Calculations on the L12 Mn3Sb(111) surface (Pm-3m) (d_slab = 4.3 Å) with r2SCAN+rVV10 yield a workfunction of 4.0 eV.

Calculations on a sheet of TaMo4Se10 (P1) (1 layer) with MS1 yield a workfunction of 5.5 eV.

Calculations on the (110) surface of Zr4Al (I4/m) (19.8 Å film) with hybrid DFT (HSE06) yield a workfunction of 3.3 eV.

With hybrid DFT (HSE06), we obtain for the intermetallic Fe4Pt3Ni(110) surface (P4/mmm) (d_slab = 9.4 Å) a workfunction of 4.6 eV.

With WC, we obtain for a (110)-oriented film of intermetallic MgYPdAu (t ≈ 12 Å, outermost Au atoms replaced with Cu) a workfunction of 2.9 eV.

With DFT (r2SCAN), we obtain for the (001) surface of MnPt6Ni5 (P2/m) (6.5 Å film) (remark: doubtful) a workfunction of 5.0 eV.

With DFT (r2SCAN), we obtain for the ordered ScAs0.5Sb0.5(110) surface (P4/mmm) (d_slab = 8.4 Å) a workfunction of 4.1 eV.

Calculations on the intermetallic SrPd2InSn(100) surface (P4/nmm) (d_slab = 7.0 Å) with DFT-PBEsol yield a workfunction of 3.7 eV.

Calculations on a (11-20)-oriented surface of strontium platinum antimonide (SrPtSb) (P-6m2) (d_slab = 9.0 Å) with DFT (LDA) yield a workfunction of 4.0 eV.

With r2SCAN-L, we obtain for a sheet of PtTa2S2Se4 (C2/m) (2 layers) (remark: doubtful) a workfunction of 5.1 eV.

With DFT (r2SCAN), we obtain for the intermetallic Y3NiIn2Ga3(10-10) surface (P-62m) (d_slab = 18.4 Å) a workfunction of 3.6 eV.

With MS0, we obtain for the intermetallic TaIr5(100) surface (Cmmm) (d_slab = 7.7 Å) a workfunction of 5.2 eV.

Calculations on a (010)-oriented surface of hafnium molybdenum antimonide (HfMoSb4) (Cm) (d_slab = 7.2 Å) with DFT (LDA) yield a workfunction of 4.6 eV.

Calculations on the intermetallic W2Mo(010) surface (Cmcm) (d_slab = 13.3 Å) with mTASK yield a workfunction of 4.1 eV.

Calculations on the Heusler TiFe2Al(110) surface (d_slab = 4.1 Å) with DFT-PBEsol (remark: doubtful) yield a workfunction of 4.3 eV.

Calculations on a (110)-oriented film of platinum monosilicide (PtSi) (t ≈ 8 Å, outermost Si atoms replaced with Ge) with DFT-PBEsol yield a workfunction of 4.7 eV.

Calculations on the ordered InP0.5Sb0.5(110) surface (Amm2) (d_slab = 9.1 Å) with N12 yield a workfunction of 4.1 eV.

Calculations on the intermetallic Ti3Pd2(101) surface (P4/mmm) (d_slab = 8.4 Å) with DFT-PBEsol yield a workfunction of 4.1 eV.

With DFT (r2SCAN), we obtain for the intermetallic Mg2Ag3In(11-20) surface (P-3m1) (d_slab = 7.0 Å) a workfunction of 4.2 eV.

With DFT (r2SCAN), we obtain for the (100) surface of LaRhPdSbAs (P4/nmm) (17.9 Å film) a workfunction of 4.1 eV.

With hybrid DFT (HSE06), we obtain for the intermetallic HgBi2(10-10) surface (P-3m1) (d_slab = 3.9 Å) a workfunction of 4.3 eV.

With SCAN, we obtain for the intermetallic RhGa4(001) surface (P-421c) (d_slab = 6.5 Å) a workfunction of 4.5 eV.

Calculations on a (010) film of Ti4Fe2As3 (about 11 Å thick ({10-10} on the underlying hexagonal axes), with Zr for the outermost Ti) with DFT-PBEsol yield a workfunction of 3.7 eV.

With r2SCAN+SOC, we obtain for a (010)-oriented surface of strontium ruthenium carbide (Sr3RuC4) (C2/m) (d_slab = 9.4 Å) a workfunction of 3.4 eV.